Calculated properties

intermetallic Co<sub>5</sub>Pd<sub>2</sub>Ni [R3m, No. 160] by WC => total magnetic moment per atom 1.22 μB/atom
Co<sub>2</sub>FeSi (cobalt iron silicide) [Fm-3m, No. 225], shear strain of +1.8% between the [001] and [110] directions by GGA-PBEsol => total magnetic moment per atom 1.30 μB/atom; vs lab value: unstrained Co2FeSi (L2_1 Heusler, Fm-3m): saturation moment per atom 1.5 μB
Y2FeC2 [C2/m] by GGA-PBEsol => total magnetic moment per atom 0.12 μB/atom
CrPd9Au2 [I4/mmm], I4/mmm order with 67% unlike pairs by mBEEF (remark: doubtful) => total magnetic moment per atom 0.24 μB/atom